clean Si(001)-(2×1) surface, band of the symmetric Si-H stretch of SiH2 bonded to Si (one mode per cell) at the reacting site after the step Si2H6(g) → Si2H5* + H* (at the two atoms of one dimer (bare Si and bare Si)), computational cell 2.4 nm² in area by r2SCAN+rVV10 (remark: the product may have lower forms) → harmonic wavenumber 2187 cm-1, anharmonic wavenumber (Morse estimate) 2103 cm-1, harmonic wavenumber with D in place of H 1566 cm-1
bare α-quartz SiO2(0001), closed by siloxane bridges, band of the rock of CH2 bonded to C and N (mixed with the rock of CH3 bonded to C; 2 modes per cell) at the reacting site after the step Hf(NEtMe)4 → Hf(NEtMe)3* + NEtMe*, computational cell 1.4 nm² in area by r2SCAN+rVV10 (remark: such values missed their lab check in r2SCAN+rVV10; the product may have lower forms) → harmonic wavenumber (intensity-weighted mean) 825 cm-1, harmonic wavenumber with D in place of H 605 cm-1